According to r2SCAN+rVV10, the etch step (*N)2Si(OH)2 + H2O(g) + H2O(g) → (*N)Si(OH)3 + *NH + H2O(g) (H2O breaking the Si-N back bond, with a second H2O as the proton's relay; once the site has reacted with 1 H2O; the site also has a dative bond to *NH2) on β-Si3N4(0001) with 6.0 OH and 6.0 NH per nm² (1.50 nm² cell) (remark: the saddle covers only part of the step; the surface is metastable, as it has a lower form; charges from the smooth valence density) has a q_Bader(reacting Si) at the TS of 3.16 e and a q_Bader(reacting N) at the TS of -2.15 e.
According to r2SCAN+rVV10, the reaction F* + SiF3* → SiF4 (ligand's removal by a reducing agent's fragment; following SiF4 → SiF3* + F*; the grafted Si is bonded to one Pt of the surface) on clean Pt(111) (surface supercell of 1.07 nm²) (remark: its electronic state is in doubt) has a q_Bader of the reacting Si atom at the TS of 3.17 e and a q_Bader of the reacting F atom at the TS of -0.65 e.
According to r2SCAN+rVV10, the reaction SiF4(g) → SiF3* + F* (dissociative adsorption) at two neighbouring top atoms (bare C and bare C) on otherwise H-covered 4H-SiC(000-1) (surface supercell of 0.98 nm²) (remark: its electronic state is in doubt) has a q_Bader of the reacting Si atom at the TS of 3.32 e and a q_Bader of the reacting F atom at the TS of -0.88 e.